Simulation summary

TaMoSe4 (Pmmn), sheet, 1 layer | PBE+D3(BJ) | average DOS within approximately ±0.2 eV of the Fermi level: 0.599 states/eV per atom
beta-Ga₂O₃ | PBEsol | lattice parameter a: 12.28 Å | length of lattice vector b: 3.050 Å | cell length c: 5.814 Å; vs expt.: a = 4.982, c = 13.433 Å (298 K, on the paper's own axes)
Si5GeN8 (Cc), C substituting for N (site 8 of 8), 1 in 16 | r²SCAN | lattice parameter a: 7.818 Å | length of lattice vector b: 13.64 Å | cell length c: 5.709 Å | average nearest-neighbor distance at the 3-coordinate dopant site: 1.815 Å | per-atom volume change ΔV/V0: 1.372 %
scheelite WCaO₄, neutral H in an interstitial position, 24-atom cell, from the pure elements | AM05 (remark: doubtful: it includes the strain energy of another functional's geometry) | ΔEf: 1.69 eV
GeSiO₄ (C2), (100) surface plane, 4.2 Å film | PBE | average nearest-neighbour interatomic distance: 1.661 Å | film thickness (nucleus to nucleus): 2.462 Å | minimum interatomic distance: 1.619 Å
Si₃N₄, (0001) slab, about 7 Å thick, with Sb for the outermost N | HSE06@PBE | ionisation energy: 5.72 eV
InScN₂ (P3m1) | PET-OMat-S+D3(BJ) (machine-learned potential) | volume: 14.9 Å3/atom
rutile-type PdF₂, (100) surface plane, 7.2 Å film | vdW-DF-cx | workfunction: 6.62 eV
MoWS₂Se₂ (Pm) | r2SCAN+D3(BJ) | volume: 19.2 Å3/atom
cuprite (Cu₂O), (111) surface plane, 4.9 Å film | PBEsol | CBM depth below vacuum: 4.47 eV; vs expt.: Cu2O (cuprite, Pn-3m): electron affinity 3.1 eV (300 K, approximate)
CaF₂ (I4/mmm), substitutional O on the F site, under -2% of biaxial strain in the (001) plane, 12.5% O | PBEsol | calculated largest energy gap near the Fermi level: 5.556 eV | calculated HOMO-LUMO energy gap ΔEHL: 0.000 eV; vs expt.: undoped CaF2 (Fm-3m): band gap 12.5 eV
TiNbMo2 (Imm2), (010) surface, 8.8 Å film | LDA | workfunction: 4.27 eV